Calculated properties

At the r2SCAN+U level, monoclinic Ba3HfV2O9 in C2 shows a CBM effective mass of 1.90 m0. According to r2SCAN+rVV10, Cs3LaAc2S6 in C2/m has a CBM effective mass of 0.56 m0. At the r2SCAN+rVV10 level, C4H4N4O in P21/c shows a CBM effective mass of 10.00 m0. According to r2SCAN+rVV10, tetragonal Ag2MgTiSe4 in I-4 has a CBM effective mass of 1.50 m0.